First-principles data

[r2SCAN] Ca3Al8 (#71): first-neighbor distance r(Al–Al) = 2.58 angstrom, nearest-neighbour bond length d(Ca–Al) = 3.26 angstrom
[r2SCAN+U] Hg-1212 (Ba2CaCu2HgO6): nearest-neighbour bond length d(Cu–O) = 1.94 angstrom, nearest-neighbour bond length d(Hg–O) = 1.97 angstrom, nearest-neighbour bond length d(Ca–O) = 2.48 angstrom, nearest-neighbour bond length d(Ba–O) = 2.72 angstrom